PBEsol predicts that ZnAl4As4S (R3m) (+2.4% biaxial strain in the (0001) plane, other dimensions held) (remark: doubtful) has an average ε∞ of 9.117 and a directionally averaged long-wavelength refractive index of 3.019.